r2SCAN run on hexagonal boron nitride (P6̄m2), 2D form, 1-layer finished: valence band maximum below the vacuum level = 6.07 eV
LDA run on orthorhombic Ga₂AsCl (Pmn2₁), (100) face, thickness t = 4.0 Å finished: valence band maximum below the vacuum level = 5.33 eV
PBE+D3 run on InGaS2 (P63mc), sheet, 1 layer (remark: doubtful) finished: valence band maximum below the vacuum level = 6.53 eV
PBE run on monoclinic indium orthoniobate, (001) face, thickness t = 5.2 Å finished: valence band maximum below the vacuum level = 6.93 eV
r2SCAN run on monoclinic GST225 (Cm), (010) face, thickness t = 6.0 Å finished: valence band maximum below the vacuum level = 4.60 eV
PW91 run on orthorhombic GeSc₂SeTe₃ (Imm2), (100) face, thickness t = 5.7 Å finished: valence band maximum below the vacuum level = 4.86 eV
WC run on rhombohedral Zn₂SSe (R3m), (112̄0) face, thickness t = 4.0 Å finished: valence band maximum below the vacuum level = 6.03 eV
PBE run on rutile germanium oxide, (100) face, thickness t = 4.4 Å finished: valence band maximum below the vacuum level = 8.39 eV
PBEsol run on 2H-carborundum, (112̄0) face, 7.7 Å film with H-terminated surfaces finished: valence band maximum below the vacuum level = 5.15 eV
HSE03 run on ZnInAlO4 (R3m), (11-20) surface, 6.6 Å film finished: valence band maximum below the vacuum level = 7.05 eV
PBE+SOC run on orthorhombic indium monoiodide (Cmcm), (010) face, thickness t = 6.2 Å finished: valence band maximum below the vacuum level = 4.76 eV
PBEsol+D3(BJ) run on cadmium(II) telluride, (101̄0) slab, approximately 12 Å thick, with S on the outermost Te sites finished: valence band maximum below the vacuum level = 5.58 eV